Computed values

When substitutional Cl on the O site in amorphous In-Zn-O (In:Zn = 5:1) (site: O, original coordination: 3 In (2.04, 2.07, 2.11 Å), Fermi level: CBM, reference states: ½Cl2 and ½O2) is calculated with HSE06 (remark: a learned potential made the glass; not checked against measurements; one site in one model), the energy required to form the defect in charge state +1 is 1.02 eV and the energy required to form the defect in charge state -1 is 4.54 eV.